Computed values

optB88-vdW//rev-vdW-DF2 gives the reaction Pt(CH2CHCH2)2* → Pt(CH2CHCH2)(CH2CHCH)* + H* on Si-terminated PtSi(011) (axes b < a < c) precovered with 3.8 CH3 per nm² (surface cell area 1.58 nm²) (remark: the same calculation in rev-vdW-DF2 missed its lab check on clean surfaces' barriers; the layer rearranges into a higher form than its reference, and a lower one may exist; the barrier may be too high, as the path starts above the reactants' lowest state; the barrier may be too low, as DFT didn't follow the whole path) an energy barrier for the surface reaction from the adsorbed initial state of 1.41 eV.
optB88-vdW//rev-vdW-DF2 gives CH3OH* → CH2OH* + H* on Mo(321) precovered with 7.2 Cl/nm² (surface cell area 1.11 nm²) (remark: the same calculation in rev-vdW-DF2 missed its lab check on clean surfaces' barriers) an energy barrier for the surface reaction from the adsorbed initial state of 1.43 eV, a reverse activation energy relative to the separately adsorbed products of 1.21 eV, an apparent activation energy relative to the gas-phase reactant of 0.42 eV and a TS energy shift, covered minus clean surface, gas-referenced of 0.72 eV.
optB88-vdW//rev-vdW-DF2 predicts that the elementary step HCO* → CH* + O* at the Hf/N-terminated (100) surface of HfN (remark: the same calculation in rev-vdW-DF2 missed its lab check) has an energy barrier for the surface reaction from the adsorbed initial state of 1.35 eV.
RPBE//rev-vdW-DF2 predicts that the reaction Ir(CH2CH)(acac)* → Ir(acac)* + CH2CH* on Ir(100) (acac: acetylacetonate) has an energy barrier for the surface reaction from the adsorbed initial state of 0.55 eV.
rev-vdW-DF2 predicts that the reaction Rh(EtCp)(chd)* → Rh(chd)* + (EtCp)* on Rh(211) precovered with 7.3 CO per nm² (1.78 nm² cell, chd: 1,3-cyclohexadiene) (remark: this method missed its lab check on clean surfaces' barriers; the barrier may be far too high, as the path may not begin at the reactant's lowest pose; a lower path may have been missed) has an energy barrier for the surface reaction from the adsorbed initial state of 1.66 eV and an apparent activation energy relative to the gas-phase reactant of -1.05 eV.
optB88-vdW//rev-vdW-DF2 predicts that the reaction Ru(acac)2(CO)2* → Ru(CH3C(O)CHC(CH2)O)(acac)(CO)2* + H* on Ru(10-15) precovered with 5.9 Al per nm² (1.69 nm² cell, acac: acetylacetonate) (remark: the same calculation in rev-vdW-DF2 missed its lab check on clean surfaces' barriers) has an energy barrier for the surface reaction from the adsorbed initial state of 0.62 eV and an apparent activation energy relative to the gas-phase reactant of -3.97 eV.
RPBE//rev-vdW-DF2 predicts that the decomposition of surface-bound CH2CC to surface-bound CH2 and C2 on aluminum-terminated NiAl(100) has an energy barrier for the surface reaction from the adsorbed initial state of 1.64 eV.
RPBE//rev-vdW-DF2 predicts that the reaction CH3CHCH2N(CH3)CH3* → CH3N(CH3)CH2CHCH2* + H* on Al-terminated Ni2Al3(10-11) (remark: the barrier may be too low, as DFT didn't follow the whole path) has an energy barrier for the surface reaction from the adsorbed initial state of 1.62 eV.
RPBE//rev-vdW-DF2 gives the elementary step SiH2Cl2* → SiHCl2* + H* on the Si-terminated (111) surface of NiSi2 at a preadsorbed Si coverage of 15.6 nm⁻² (surface cell area 1.15 nm²) (remark: the reactant is unbound in this method, so this means little) an energy barrier for the surface reaction from the adsorbed initial state of 0.96 eV.
r²SCAN+rVV10//rev-vdW-DF2 gives Al(C2H5)(a) → Al(a) + C2H5(a) on the (110) face of RuAl exposing both Al and Ru (remark: the same calculation in rev-vdW-DF2 missed its lab check; the slab's lower magnetic state isn't used) an energy barrier for the surface reaction from the adsorbed initial state of 0.91 eV.
optB88-vdW//rev-vdW-DF2 predicts that H loss from SiH3Cl* to form SiH2Cl* and H* on the Si-terminated (111) facet of C54-type TiSi2 already bearing 8.8 Br adatoms per nm² (surface cell area 1.36 nm²) (remark: the same calculation in rev-vdW-DF2 missed its lab check on clean surfaces' barriers; the surface itself rearranges; the layer rearranges into a lower form than its reference; the layer has a lower arrangement that the search missed; the barrier may be too high, as the path starts above the reactants' lowest state; counts from the reactant's rearranged layer; the top may be too high, as its layer is in a higher form than the reactant's; the search may have missed a lower arrangement of the layer; may include a further rebuilding of the surface; the layer is metastable) has an energy barrier for the surface reaction from the adsorbed initial state of 2.05 eV.
RPBE//rev-vdW-DF2 predicts that the reaction Hf(N(CH3)2)3(Cp)* → Hf(N(CH3)2)3* + (Cp)* on Si-terminated HfSi(210) (axes b < c < a) (remark: DFT didn't follow the whole path; the reactant is unbound in this method, so this means little) has an energy barrier for the surface reaction from the adsorbed initial state of 0.61 eV.
RPBE//rev-vdW-DF2 predicts that the reaction Si3H8* → SiH3SiH2SiH2* + H* on Si-terminated CoSi2(111) precovered with 3.4 acac per nm² (1.49 nm² cell, acac: acetylacetonate) (remark: the layer has a lower arrangement that the search missed; the reactant is unbound in this method, so this means little) has an energy barrier for the surface reaction from the adsorbed initial state of 2.52 eV.
RPBE//rev-vdW-DF2 gives the elementary step SiH2I2* → SiH2I* + I* on NiSi(111) (Ni/Si termination, CO precoverage 8.6 nm⁻²) (surface cell area 1.16 nm²) (remark: the surface itself rearranges; it may split as it lands; the layer rearranges into a higher form than its reference, and a lower one may exist; the reactant is unbound in this method, so this means little) an energy barrier for the surface reaction from the adsorbed initial state of 2.70 eV.
r²SCAN+rVV10//rev-vdW-DF2 predicts that the reaction AlH2(N(CH3)3)* → AlH2* + N(CH3)3* on Al-terminated D023-ZrAl3(110) (remark: the same calculation in rev-vdW-DF2 missed its lab check) has an energy barrier for the surface reaction from the adsorbed initial state of 0.77 eV.